crystal & space group & case & theory & remark & result \\
\hline
the reaction SiH2I* → SiHI* + H* on Mo(110) & - & - & optB88-vdW//rev-vdW-DF2 & the same calculation in rev-vdW-DF2 missed its lab check & activation energy from the adsorbed reactant 0.13 eV \\
N–Mo pair (neutral atoms, isolated) & - & lowest state identified, spin-unrestricted SCF & scalar-relativistic r2SCAN & - & expectation value of the total spin-squared operator S² at r = 1 Å 3.76; expectation value of the total spin-squared operator S² at r = 1.1 Å 3.76; expectation value of the total spin-squared operator S² at r = 1.2 Å 3.76; expectation value of the total spin-squared operator S² at r = 1.3 Å 3.76; expectation value of the total spin-squared operator S² at r = 1.4 Å 3.77; expectation value of the total spin-squared operator S² at r = 1.5 Å 3.79 \\
clean Ru(0001) compared with amorphous SiO$_2$ with an OH density of 4.1 nm⁻² & - & initial uptake of dicarbonyl(cyclopentadienyl)(ethyl)ruthenium after the inhibitor acetylacetone (enol) (100 Pa; a layer with a one-molecule gap in each cell wherever it stays), P$_{prec}$ = 10 Pa & transition-state theory on optB88-vdW//r2SCAN+rVV10 (no better than guessing on published processes) & r2SCAN+rVV10 missed its lab check on sticking probabilities; first steps on ideal surfaces, not a film's selectivity; one patch of a glass that a learned potential made; the slab has a lower form; this approach missed its lab check on selectivity; uptake on Ru(0001) may be too high; uptake on SiO2 is rough & log10(R_Ru(0001)/R_SiO$_2$) for uptake at 150 °C 1.1; log10(R_Ru(0001)/R_SiO$_2$) for uptake at 250 °C 0.5; log10(R_Ru(0001)/R_SiO$_2$) for uptake at 350 °C 0.1 \\
monoclinic HfO$_2$ & P2$_1$/c, No. 14 & defect pair of hydrogen at an interstitial site and nitrogen at an interstitial site (H$_{\mathrm{i}}$–N$_{\mathrm{i}}$), total magnetic moment 1 μB for q = +3 and 0 μB for q = +2, metastable configuration at q = +2 & DFT-HSE06 & the pair isn't bound at some charges & configuration coordinate displacement ΔQ for the +3/+2 transition 3.54 amu^½ Å; largest shift in atomic position between the relaxed +3 and +2 charge states 0.39 Å \\
dissociation of adsorbed SiClCH3 into SiCH3* and Cl* on Si-terminated NbSi2(10-12) & - & - & harmonic transition-state theory on r2SCAN+rVV10//rev-vdW-DF2 & the same calculation in rev-vdW-DF2 missed its lab check on barriers; only an estimate, as no saddle converged & log10 of the forward rate constant in s⁻¹ at 200 °C 9.7; log10 of the forward rate constant in s⁻¹ at 300 °C 10.2; log10 of the forward rate constant in s⁻¹ at 400 °C 10.6; log10 of the reverse rate constant in s⁻¹ at 300 °C, per site at unit coverages 2.6 \\
amorphous Si$_3$N$_4$, surface groups: 4.3 NH$_2$/nm² + 4.3 NH/nm² & - & reaction [C5H9O2]* + HfCl4 → Cl* + [C5H9O2]HfCl3 at a full inhibitor layer of pivalic acid (bound by tBuCOOH + NH2* → C5H9O2* + NH3; 3.4 per nm²), less one molecule per cell,, surface cell area 1.16 nm² & r2SCAN+rVV10 & not checked against measurements; its edge-sharing tetrahedra may be unusually reactive; one patch of a glass that a learned potential made; the slab has a lower form & reaction energy with the products still adsorbed, referenced to the separated reactants -0.64 eV; overall reaction energy, separated reactants to separated products 0.09 eV \\
amorphous TiO2 with 4.1 OH per nm² & - & tricarbonyl(1,3-cyclohexadiene)ruthenium adsorbed, 1.46 nm² cell & transition-state theory on rev-vdW-DF2//r2SCAN+rVV10 & not checked against measurements; one patch of a glass that a learned potential made & Arrhenius activation energy of molecular desorption at 250 °C 0.70 eV; lg(k$_{des}$/s⁻¹), molecular desorption, T = 150 °C 9.8; lg(k$_{des}$/s⁻¹), molecular desorption, T = 250 °C 11.4; lg(k$_{des}$/s⁻¹), molecular desorption, T = 350 °C 12.4 \\
bare α-Al2O3(0001) & - & B atom (bonded to 3 F, and to O of the surface) of intact adsorbed BF3, coverage 0.73 per nm² & PBEsol ΔSCF on r2SCAN+rVV10 geometries & its lab check passed, but had no case like this; partly dissociated, with a bond stretched by over 18% & B 1s core-level binding energy (CLBE, from the surface's pre-adsorption vacuum level, aligned to one measured peak) 199.56 eV \\
•Si≡O3 defect near the interface of SiO$_2$ on Si-strained Si$_{0.75}$Ge$_{0.25}$(001) & - & 3.6 Å into the amorphous SiO2 from interface 2, total charge 0, reaction: Si• + HCl → Si-Cl + H & r2SCAN+rVV10 & one path at one site in one model; the released atom ends up bonded, not free; an end point may not be fully relaxed; more than one step, with one saddle converged; not checked against measurements & E$_{TS}$ − E$_{FS}$ 1.76 eV \\
wurtzite GaN & P63mc & As on N's site next to a vacancy of Ga, net spin 1 μB at charge 0 and 0 μB at charge -1 & HISS & the same atoms are lower as another defect; it has rearranged away from the named sites; one vibration describes it poorly; one charge is never the lowest (negative U); such barriers missed their lab check, and real ones can be far lower & classical electron capture barrier at charge 0 from the configuration coordinate diagram 0.29 eV; Marcus barrier height for electron trapping at the defect with charge 0 0.06 eV \\
aqueous conversion of [Ge(C6H4O2)(OH)2(H2O)] (trigonal bipyramidal, singlet, ligand bound by 2 phenolic O) to [Ge(C6H4O2)(OH)2] (tetrahedral, singlet, ligand bound by 2 phenolic O) & - & balanced by liquid water; ligand, in any protonation state: catecholate & PBE0-D3(BJ)/SMD//B3LYP-D4 with no outer waters & not checked against measurements & ΔG⦵ at 25 °C 5.9 kJ/mol \\
fourth transition state in the aqueous cleavage of the Al-O bond of Al(OH)2(H2O)-OAl(OH)2(H2O) (a cluster model of Al2O3) by HO2⁻ (keeping its O-O bond) & - & 3 further explicit waters, etchant at 1 mol/L, a path on which the metal first binds the new group; at this point: Al-O breaks & ωB97M-V/SMD//B3LYP-D4 & - & Wiberg bond order between the central Al and the leaving O 0.17; intrinsic atomic orbital (IAO) charge on the Al center 1.47 e; IAO-derived partial atomic charge on the O being displaced -0.89 e \\
Si(100)-(2×1), with one OH and one H on each dimer, and every OH on the same side of the row & - & gain peak (mostly the umbrella of CH3 bonded to C) in the infrared difference spectrum (after less before, reacting groups only, field normal to the surface, 20 cm-1 line width) of the step O-H* + Hf(NEtMe)4 → O-Hf(NEtMe)3* + HNEtMe, 1.2 nm² cell & r2SCAN+rVV10 & not checked against measurements; this method's intensities are noisy on Si and Ge, and weak ones by twofold or more; the product may have lower forms & IR intensity increase ΔI per cell, as one line of the same peak height 5.5 km/mol \\
SiO2 on Si(001) (model 3) & - & Si atom (bonded to 1 O at 1.64 Å and 3 Si at 2.33 to 2.35 Å; 2.9 Å from the defect's centre; 2.4 Å into the Si from the interface) at a regular Si-Si bond with added F (charge 0; spin moment 1 μB; 0.5 Å into the Si from the interface) in a stack & DFT-HSE06 & one small model of the interface; the passivant doesn't stay bonded at the defect; the named bond stays whole, and another breaks & IAO atomic charge of silicon in the electronic ground state 0.47 e \\
gas-phase reaction Cu(acac)(NMe3) → Cu(acac) + NMe3 & - & acac: acetylacetonato & a collision-limit estimate on r2SCAN-D4//PBE0-D3(BJ) & not checked against measurements & log10 of the upper-bound first-order rate constant (s⁻¹) in the high-pressure limit at 200 °C 3.4; log10 of the upper-bound first-order rate constant (s⁻¹) in the high-pressure limit at 300 °C 6.0; log10 of the upper-bound first-order rate constant (s⁻¹) in the high-pressure limit at 400 °C 7.9 \\
tetragonal SnO & - & germanium substitutional on tin (Ge$_{\mathrm{Sn}}$), under the most favourable growth conditions for the dopant, Δμ_Ge = 0 eV and Δμ_Sn = 0 eV relative to the elemental phases & r2SCAN+rVV10 with HSE06 band edges & an unsure finite-size correction; not checked against measurements & energy of formation for net charge 0 with the electron chemical potential at the VBM 0.66 eV; formation energy with the Fermi level at midgap 0.66 eV \\
Ti(HCl)(NH)Cl on the N/Ti-terminated (100) surface of TiN & - & - & rev-vdW-DF2 & - & net QTAIM charge on the adsorbate -0.25 e; adsorption-induced work function change at a coverage of one adsorbate per 1.07 nm² 0.29 eV; highest-frequency harmonic mode of the adsorbate 3433 cm-1 \\
the aqueous cleavage of the As-O bond of As(OH)2-OAs(OH)2 (a cluster model of the native oxide of a III-V compound of As) by water & - & 3 further explicit waters, in pure water, associative path & PBE0-D3(BJ)/SMD//B3LYP-D4 & this method missed its lab check & maximum Gibbs energy rise from the reactants or any minimum to a later transition state at 25 °C 78.4 kJ/mol; log10(k$_{Eyring}$/s⁻¹) per bond at 25 °C in pure water -0.9 \\
a-In–Ga–Zn–O with cation ratio In:Ga:Zn = 1:1:2 & - & O atom (bonded to 1 In and 3 Zn; 3.55 Å from the defect) at interstitial H (charge +1; as a hydroxyl; nearest metals Zn at 2.4 Å, Zn at 2.6 Å, Zn at 2.9 Å, In at 2.9 Å and In at 3.4 Å) & DFT-r2SCAN & such values missed their lab check; a learned potential made the glass; the sign means little, as η is near 1 & ¹⁷O quadrupolar coupling constant C_Q 1.15 MHz; quadrupolar asymmetry parameter η$_Q$ 1 \\
dissociation of adsorbed BCl$_3$ into adsorbed BCl$_2$ and Cl on Ni(111) & - & - & r2SCAN+rVV10//rev-vdW-DF2 & the same calculation in rev-vdW-DF2 missed its lab check & activation energy from the adsorbed reactant 0.05 eV; transition-state energy referenced to the vapour-phase reactant -1.49 eV \\
gas-phase ion-pair formation e⁻ + Mo(O)MeCl → Mo(O)Me⁺ + Cl⁻ + e⁻ & - & - & CCSD(T)//ωB97X-D3(BJ) & not checked against measurements; some of this molecule's thresholds have a large triples correction & thermodynamic threshold energy at 0 K 8.65 eV \\
reaction RuCl2(CO)3(g) + SiH4(g) → Ru(SiH3)Cl(CO)3(g) + HCl(g) & - & - & r2SCAN-D4//ωB97X-D3(BJ) & not checked against measurements & ΔH‡(298 K) relative to separated reactants on the singlet surface 2.6 kJ/mol \\
aqueous [Zn(C$_2$H$_3$N$_4$)(H$_2$O)$_5$]⁺ ion & - & octahedral, singlet, ligand bound by 1 ring N; ligand, in any protonation state: 3-amino-1,2,4-triazole & B3LYP-D4/C-PCM with no outer waters & - & oxygen–hydrogen bond length for the most positive hydrogen 0.972 Å; vibrational ZPE 495.4 kJ/mol; coordination number of Zn 6 \\
molecule of N$_2$ occupying an interstice in an amorphous oxide of Ga and Zn in the atomic ratio 1:5 & - & charge 0, as an N2 molecule, with N bonded to no metal, and N bonded to Zn at 2.39 Å & DFT-r2SCAN & a learned potential made the glass & N–N bond length 1.096 Å; highest harmonic wavenumber of the defect with the host atoms frozen 2360 cm-1; average partial charge of that nitrogen from Bader analysis -0.04 e \\